Simulation summary

Calculations on monoclinic SrPb5Te6 (No. 12) with DFT-PBEsol yield a bulk modulus of 43 GPa. With SevenNet-l3i5 (machine-learned potential), we obtain for hexagonal SrCaOTe (No. 186) a bulk modulus of 41 GPa. Calculations on cubic Y2AgSi (No. 225) with DFT-r2SCAN yield a bulk modulus of 79 GPa. With DFT-PBEsol, we obtain for hexagonal RbAlSi (No. 194) a bulk modulus of 33 GPa. With MACE-MPA-0 (machine-learned potential), we obtain for hexagonal Ti2PtPdIn2 (No. 187) a bulk modulus of 119 GPa. Calculations on rhombohedral Mg2Cd4ZnTe7 (No. 160) with PET-MAD-S 1.6+D3(BJ) (machine-learned potential) yield a bulk modulus of 40 GPa. Calculations on trigonal Sn4Si3C (No. 156) with DFT-PBEsol yield a bulk modulus of 68 GPa. Calculations on cubic ZrCo3B (No. 221) with DFT (LDA) yield a bulk modulus of 247 GPa. Calculations on monoclinic In2SeS (No. 10) with SevenNet-0+D3(BJ) (machine-learned potential) yield a bulk modulus of 35 GPa. Calculations on Ti2V2Ru (R-3m) with DFT-PBEsol yield a bulk modulus of 180 GPa. With rVV10, we obtain for monoclinic W2O2Cl5F (No. 12) a bulk modulus of 35 GPa. With DFT-PBEsol, we obtain for orthorhombic Sc2Mn2NiRh3 (No. 69) a bulk modulus of 164 GPa. With PET-OMat-S (machine-learned potential), we obtain for hexagonal IrZnGa (No. 189) a bulk modulus of 149 GPa. With MACE-MPA-0 (machine-learned potential), we obtain for rhombohedral Y6NbSe12 (No. 148) a bulk modulus of 43 GPa. With DFT-HSE06, we obtain for orthorhombic SrMg2Au (No. 63) a bulk modulus of 35 GPa. With PET-OMAD-S+D3(BJ) (machine-learned potential), we obtain for rhombohedral Cd7S6Se (No. 160) a bulk modulus of 63 GPa.